First-principles data

1. amorphous HfO2 with 6.7 OH per nm², reaction HfCl4 → HfCl3* + Cl* at a full inhibitor layer of butylphosphonic acid (bound by BuPO3H2 + OH* → PC4H10O3* + H2O; 3.3 per nm²), less one molecule per cell,, 1.19 nm² cell: optB88-vdW//r²SCAN+rVV10 (remark: not checked against measurements; one patch of a glass that a learned potential made) adsorbed-product state energy with respect to the isolated reactants -1.84 eV
2. dissociation of Al(CH3CH(CH2)CH3)Cl2* into AlCl2* and CH3CH(CH2)CH3* on Al-terminated Al3Ti(110): optB88-vdW//rev-vdW-DF2 (remark: this method puts whole depositions too far uphill) energy of reaction with all species adsorbed separately 0.37 eV
3. reaction Ru(dmbd)(CO)3* + O* → Ru(CH3C(CH)C(CH2)CH3)(CO)3* + OH* on Ru(10-15), dmbd: 2,3-dimethylbutadiene: RPBE//rev-vdW-DF2 (remark: this method puts whole depositions too far uphill) energy of reaction with all species adsorbed separately -1.04 eV
4. reaction SiH4* + F* → SiH3* + HF* on Si-terminated tetragonal MoSi2(112): RPBE//rev-vdW-DF2 (remark: not checked against measurements) energy of reaction with all species adsorbed separately 0.83 eV
5. hydroxylated α-Al2O3(0001) surface (15.3 bridging OH nm⁻²), reaction O-H* + O-SiH3* → (O)2SiH2* + H2 (later ligand exchange; following O-H* + SiH3(NiPr2) → O-SiH3* + HNiPr2; the grafted Si is bonded to one O of the surface), 1.37 nm² cell: ωB97M-V//r²SCAN+rVV10 (remark: not checked against measurements) reaction energy to the separated products -0.26 eV, E_rxn, adsorbed final state, no desorption -0.35 eV, E_des (product) 0.09 eV
6. formation of AlH* and N(CH3)3* from AlH(N(CH3)3)* on the Al3Ta(110) surface terminated by Al atoms: r²SCAN+rVV10//rev-vdW-DF2 (remark: this method puts whole depositions too far uphill) energy of reaction with all species adsorbed separately 0.28 eV
7. W(110) (clean surface), reaction HCOOH → CHO2* + H* (by C-H scission), 1.13 nm² cell: rev-vdW-DF2//r²SCAN+rVV10 (remark: not checked against measurements) adsorbed-product state energy with respect to the isolated reactants -2.16 eV
8. CH3CC* → CH2CC* + H* on the N-terminated ε-TaN(10-11) surface: RPBE//rev-vdW-DF2 (remark: not checked against measurements) energy of reaction with all species adsorbed separately -0.75 eV
9. CH3NC(CH3)(O)NCH3* → CH3NC(CH3)O* + CH3N* on Rh(111): rev-vdW-DF2 (remark: not checked against measurements) energy of reaction with all species adsorbed separately -1.69 eV
10. bare TiN(100) surface, reaction MoCl5 → MoCl4* + Cl* at a full inhibitor layer of butyltrihydroxysilane (bound by Si(nBu)(OH)3 → SiC4H11O3* + ½ H2; 5.6 per nm²), less one molecule per cell,, 1.78 nm² cell: optB88-vdW//r²SCAN+rVV10 (remark: not checked against measurements; a product has no bond to the surface, and might desorb) adsorbed-product state energy with respect to the isolated reactants -2.14 eV
11. NO* → N* + O* on the Si-terminated IrSi(011) surface (b < a < c setting): optB88-vdW//rev-vdW-DF2 (remark: not checked against measurements) energy of reaction with all species adsorbed separately -0.94 eV
12. elementary step CH3O* + * → HCHO* + H* on Ir(211): r²SCAN+rVV10//rev-vdW-DF2 (remark: not checked against measurements) energy of reaction with all species adsorbed separately -0.56 eV
13. the reaction cyclo[C(CH3)(SiCl)CHCHCHCH]* → (MeCp)* + SiCl* on Si-terminated PtSi(011) (axes b < a < c): optB88-vdW//rev-vdW-DF2 (remark: not checked against measurements; the surface itself rearranges) energy of reaction with all species adsorbed separately 0.12 eV
14. *BH3 → *BH2 + *H on Mo(110) predosed with fluorine to 7.1 atoms nm⁻², 1.12 nm² cell: optB88-vdW//rev-vdW-DF2 (remark: not checked against measurements; the layer rearranges into a higher form than its reference, and a lower one may exist) energy of reaction with all species adsorbed separately -0.03 eV
15. a-Hf2Si2O5N2, reaction Si-N + NH3 → Si-NH2 + H-N of one molecule with one Si-N bond, lowest found in a search over such bonds: r²SCAN on r²SCAN+rVV10 geometries (remark: the same calculation in r2SCAN+rVV10 missed its lab check on reaction energies; a learned potential made the glass; the search is unsure in glasses with a metal) product-state energy with the free molecule plus empty glass as the zero of energy (negative = more stable) -1.17 eV
16. amorphous TiO2 surface bearing 4.1 OH groups per nm², reaction [C4H9O3P]H* + MoCl5 → [C4H9O3P]MoCl4* + HCl at a full inhibitor layer of butylphosphonic acid (bound by BuPO3H2 + OH* → PC4H10O3* + H2O; 3.4 per nm²), less one molecule per cell,, 1.46 nm² cell: optB88-vdW//r²SCAN+rVV10 (remark: not checked against measurements; one patch of a glass that a learned potential made; the reference layer relaxed to a lower form) reaction energy from the separated reactants to the separated products -0.39 eV
17. methyl-terminated amorphous SiO2 with residual OH (2.8 Si-CH3 and 1.4 OH per nm²), a model of SiOCH, reaction OH* + PhPO3H2 → C6H6O3P* + H2O (PhPO3H2 = phenylphosphonic acid), 1.45 nm² cell: rev-vdW-DF2//r²SCAN+rVV10 (remark: not checked against measurements; one patch of a glass that a learned potential made; the slab may have a lower form) reaction energy from the separated reactants to the separated products -0.48 eV
18. reaction Ru(acac)2(CO)2* + H* → Ru(acac)(CO)2* + Hacac* on Ru/Si-terminated CsCl-type RuSi(110), Hacac: acetylacetone (enol), acac: acetylacetonate: rev-vdW-DF2 (remark: this method puts whole depositions too far uphill) energy of reaction with all species adsorbed separately -1.56 eV
19. otherwise adsorbate-free Si(001)-(2×1), reaction C3H7* → H* + C3H6(g) (β-hydride elimination; the group's β H atom goes to the Si atom that bore the alkyl) at the two atoms of one dimer (Si-C3H7 and Si-H), 2.36 nm² cell: rev-vdW-DF2//r²SCAN+rVV10 (remark: not checked against measurements) reaction energy to the separated products 1.53 eV
20. Cu(111) (clean surface), reaction Si(nPr)(OMe)3 → Si(nPr)(OMe)2* + OMe* (Si(nPr)(OMe)3 = trimethoxy(propyl)silane), 1.48 nm² cell: rev-vdW-DF2//r²SCAN+rVV10 (remark: not checked against measurements) annealed-surface reaction energy, separated reactants to adsorbed products -0.05 eV
21. fragmentation of adsorbed SiF3CH3 into CH3 and SiF3 adspecies on Si-terminated TiSi2(111), Strukturbericht C54: optB88-vdW//rev-vdW-DF2 (remark: not checked against measurements) energy of reaction with all species adsorbed separately 0.15 eV
22. elementary step Al(CH3CH(CH2)CH3)Cl* → CH3CH(CH2)CH3* + AlCl* over NiAl(110) (Al/Ni-terminated): RPBE//rev-vdW-DF2 (remark: this method puts whole depositions too far uphill) energy of reaction with all species adsorbed separately 0.66 eV
23. silicon oxycarbide (amorphous, 9 at% C, 0 at% H, model formula Si42C10O64), reaction Si-C + H2O → Si-OH + H-C of one molecule with one Si-C bond, at one 1.98 Å bond picked for a low product, with the attacked Si bonded to 3 O and 1 C, and the leaving C to 4 Si at angles of 108°, 108° and 120° to the bond: r²SCAN on r²SCAN+rVV10 geometries (remark: the same calculation in r2SCAN+rVV10 missed its lab check on reaction energies; the glass is a bond-switching model) product-state energy with the free molecule plus empty glass as the zero of energy (negative = more stable) -1.92 eV
24. reaction Ni(iPr-amd)2* + H* → Ni(iPr-amd)* + HiPr-amd* on Ni/Si-terminated NiSi(111), HiPr-amd: N,N'-diisopropylacetamidine, iPr-amd: N,N'-diisopropylacetamidinate: r²SCAN+rVV10//rev-vdW-DF2 (remark: this method puts whole depositions too far uphill) energy of reaction with all species adsorbed separately -2.43 eV
25. scission of surface-bound Ir(CH2CHCH2)(CO) into surface-bound Ir(CH2CHCH2) and CO on the Al/Ir termination of IrAl(110): r²SCAN+rVV10//rev-vdW-DF2 (remark: this method puts whole depositions too far uphill) energy of reaction with all species adsorbed separately -0.04 eV
26. splitting of chemisorbed CH3CH into adsorbed CH2CH and a hydrogen adatom on Si-terminated Mo5Si3(110): optB88-vdW//rev-vdW-DF2 (remark: not checked against measurements) energy of reaction with all species adsorbed separately -0.07 eV
27. bare α-MoO3(010), ligand transfer O* + PCl3 → O-PCl2* + Cl*, which hands Cl to a top Mo atom (originally bonded to 6 O), 1.29 nm² cell: rev-vdW-DF2//r²SCAN+rVV10 (remark: not checked against measurements; a structure isn't fully relaxed; its electronic state is in doubt; the slab may be too thin) reaction energy from the separated reactants to the product 0.42 eV
28. the reaction CH2NCH* → CH2N* + CH* on Si-terminated TaSi2(10-12): rev-vdW-DF2 (remark: not checked against measurements; the surface itself rearranges) energy of reaction with all species adsorbed separately -0.69 eV
29. Cl-terminated Ge(001)-(2×1) except at the reaction site, reaction H* + H* → H2(g) (recombinative desorption) at the two atoms of one dimer (Ge-H and Sn-H), 2.56 nm² cell: HSE06-D3(BJ)//r²SCAN+rVV10 (remark: not checked against measurements; the surface rearranged as it relaxed) reaction energy to the separated products 0.97 eV, E_rxn, adsorbed final state, no desorption 0.80 eV, E_des (product) 0.17 eV